| formula | space group | system | functional | remark | E_form [eV] |
|---|---|---|---|---|---|
| rhombohedral Ti6NO | R-3 | neutral point defect V_{N}, relative to the pure elements, supercell of 32 atoms | rMS-RPBEl | doubtful: it includes the strain energy of another functional's geometry | 3.53 |
| monoclinic ordered Sc3AsTe1.5Se0.5 | C2/m | neutral point defect V_{Sc} (next to 2 As, 1 Se and 3 Te), relative to the pure elements, supercell of 36 atoms | HSE | doubtful: it includes the strain energy of another functional's geometry | 1.37 |
| monoclinic intermetallic PtAuBi6 | C2/m | neutral point defect V_{Au}, relative to the pure elements, supercell of 32 atoms | r2SCAN+SOC | doubtful: it includes the strain energy of another functional's geometry | 0.23 |
| InGa7P2As6 | P1 | neutral Ga-on-P antisite (site 2 of 2), 32-atom cell, from the pure elements | r²SCAN | doubtful | 2.21 |
| BaClBr | Pnma | neutral Br vacancy, 24-atom cell, from the pure elements | GGA-PBEsol | - | 4.08 |
| trigonal cesium bismuth fluoride Cs2BiF6 | P-3m1 | neutral point defect V_{Cs}, relative to the pure elements, supercell of 27 atoms | r2SCAN+D3(BJ)-ATM+SOC | doubtful: it includes the strain energy of another functional's geometry | 5.16 |
| cubic scandium indium sulfide Sc3InS | Pm-3m | neutral point defect H_{i}, relative to the pure elements, supercell of 40 atoms | r2SCAN+D3(BJ)-ATM | - | -0.02 |
| rhombohedral cadmium mercury zinc sulfide Cd3HgZn3S7 | R3m | neutral point defect V_{Zn} (site 3 of 3), relative to the pure elements, supercell of 42 atoms | r²SCAN | - | 4.48 |
| monoclinic lithium copper oxide Li5CuO4 | C2/m | neutral point defect Li_{Cu}, relative to the pure elements, supercell of 40 atoms | vdW-DF-cx | doubtful: it includes the strain energy of another functional's geometry | 0.97 |
| orthorhombic iridium cobalt silicide IrCo3Si2 | Pmc2_1 | neutral point defect Si_{Ir}, relative to the pure elements, supercell of 24 atoms | r2SCAN+rVV10 | doubtful: it includes the strain energy of another functional's geometry | 1.20 |
| trigonal magnesium carbonate (MgCO3) | P321 | neutral point defect V_{O} (site 2 of 2), relative to the pure elements, supercell of 45 atoms | HSE | doubtful: it includes the strain energy of another functional's geometry | 5.07 |
| Co3AuSb12 | R-3 | neutral Co-on-Sb antisite (next to 1 Au, 1 Co and 2 Sb), 32-atom cell, from the pure elements | MACE-MPA-0 (machine-learned potential) | - | 2.42 |
| Ti2Si3C5 | Imm2 | neutral C vacancy (next to 1 Si and 3 Ti), 50-atom cell, from the pure elements | PET-MAD-S 1.6 (machine-learned potential) | - | 1.69 |
| rhombohedral hafnium indium selenide HfInSe2 | R3m | neutral point defect V_{Se} (site 1 of 2), relative to the pure elements, supercell of 28 atoms | AM05 | doubtful: it includes the strain energy of another functional's geometry | 3.62 |
| rhombohedral indium aluminum antimonide InAl6Sb7 | R3m | neutral point defect V_{Sb} (site 1 of 7), relative to the pure elements, supercell of 42 atoms | BEEF-vdW | doubtful: it includes the strain energy of another functional's geometry | 3.16 |
| triclinic Ga6Al2N5As3 | P1 | neutral point defect V_{N} (site 1 of 5), relative to the pure elements, supercell of 32 atoms | GGA-PBEsol | doubtful: it relaxed to a cell whose proportions differ from the given one's by over 8% | 1.82 |